First-principles data

Task: estimate the DFT-HSE06 result for S on O's site next to Ti on Hf's site in monoclinic HfO2 (P21/c) (charge -1, spin 1/2, on the O site with 3 Hf at a mean 2.08 Å, about C1 symmetry, nucleus: Hf with 7 O at 2.04 to 2.25 Å, 3.24 Å from the atom with the most spin) (remark: hardly checked against measurements for such a metal; the isotropic part lacks core polarization).
Answer: isotropic hyperfine coupling constant of ¹⁷⁷Hf 8.17 MHz and axial part (A∥ − A$_{iso}$)/2 of the ¹⁷⁷Hf hyperfine tensor -0.26 MHz